Within r2SCAN, Cr2VNb2N5 in P-1 (P-1 order) is found to have a density of states within about 0.4 eV of the Fermi level of 0.308 states/eV per atom, a spin polarisation near the Fermi level of 24.00 %, a largest spin moment on one atom of 2.537 μB and an energy relative to the C2/m order of 12.51 meV/atom.

Ta₃Ti₃WIr₅ in Cmm2, no. 35 (at 10 GPa) was studied in HSE06, where its density of states within about 0.4 eV of the Fermi level equals 0.400 states/eV per atom.

Mo₂WCo₅Ni₄ in Pmm2, no. 25 (at 4 GPa) was studied in r2SCAN, where its density of states within about 0.4 eV of the Fermi level equals 1.079 states/eV per atom.

ScMn₂B₆ in Immm, no. 71 (no spin) was studied in WC, where its density of states within about 0.4 eV of the Fermi level equals 0.479 states/eV per atom.

Within SG4, Nb2Co2GeGa in Pmc21 (on the lattice of Nb2Co2GeSi) is found to have a density of states within about 0.4 eV of the Fermi level of 0.702 states/eV per atom.

CuAl₂O₄ in Fd3̄m, no. 227 (+1% uniaxial strain along [111], other dimensions held) was studied in r2SCAN (remark: doubtful: the cells may be in different spin or electronic states, so their differences needn't come from the stated change), where its density of states within about 0.4 eV of the Fermi level equals 0.372 states/eV per atom, its spin polarisation near the Fermi level equals -95.47 % and its largest spin moment on one atom equals 0.682 μB.

CrRu₂MgZn in Pmmn, no. 59 was studied in HSEsol, where its density of states within about 0.4 eV of the Fermi level equals 0.307 states/eV per atom.

Li₂Sn₃PbTe₆ in C2/m, no. 12 was studied in SCAN, where its density of states within about 0.4 eV of the Fermi level equals 0.367 states/eV per atom.

Within TM, Sr₃ZrFe₂O₉ in P4/mmm, no. 123 is found to have a density of states within about 0.4 eV of the Fermi level of 0.229 states/eV per atom, a spin polarisation near the Fermi level of -34.33 % and a largest spin moment on one atom of 2.937 μB.

Within optPBE-vdW, MgSc₅Mn₃Ni₃ in Imm2, no. 44 is found to have a density of states within about 0.4 eV of the Fermi level of 1.236 states/eV per atom, a spin polarisation near the Fermi level of -51.84 % and a largest spin moment on one atom of 2.684 μB.

ZnIrBr₆ in R3̄, no. 148 was studied in PBEsol, where its density of states within about 0.4 eV of the Fermi level equals 0.533 states/eV per atom.

TiNbMoCu in Pmmm, no. 47 was studied in LDA, where its density of states within about 0.4 eV of the Fermi level equals 0.892 states/eV per atom.

Sc₈BiSbTe₆ in Fmm2, no. 42 (-1% uniaxial strain along [010]) was studied in r2SCAN, where its density of states within about 0.4 eV of the Fermi level equals 0.586 states/eV per atom, its energy relative to the unstrained cell equals 0.509 meV/atom and its uniaxial stress, positive in tension equals -0.750 GPa.

Within rMS-RPBEl, Ba₃Nb₂TiO₉ in P3̄m1, no. 164 (at 20 GPa) is found to have a density of states within about 0.4 eV of the Fermi level of 0.206 states/eV per atom.

In₅Ga₂As₂Sb₅ in R3m, no. 160 was studied in r2SCAN, where its density of states within about 0.4 eV of the Fermi level equals 0.053 states/eV per atom.

RuCo₂Ni₂Si₁₀ in R3m, no. 160 was studied in HSE06, where its density of states within about 0.4 eV of the Fermi level equals 0.211 states/eV per atom.